Formula, System, Theory, Remark, Result
"(0001)-oriented GaN with OH (θ = 0.75) and H2O (θ = 0.25) preadsorbed on separate top Ga atoms, plus HCl adsorbed at an areal density of 1.9 × 10¹⁴ cm⁻²", 1.05 nm² supercell, r2SCAN+rVV10, "a rebuilt layer, which a real surface needn't reach; from a provisional projection; the polar slab has an unscreened field; the starting surface has a lower form", mean Cl-Ga ICOHP for added Cl bonded to 1 Ga -6.84 eV; ICOBI-derived mean bond order of Cl–Ga bonds formed by added Cl having 1 Ga in the first coordination shell 0.86
rearranged bare (010) surface of β-Ga2O3 after chlorine replaces 2.9 oxygen atoms per square nanometer in a ratio of 2 Cl to one O, 1.37 nm² supercell, r2SCAN+rVV10, "a rebuilt layer, which a real surface needn't reach; from a provisional projection", mean Cl-Ga ICOHP for added Cl bonded to 2 Ga -4.53 eV; ICOBI-derived mean bond order of Cl–Ga bonds formed by added Cl having 2 Ga in the first coordination shell 0.55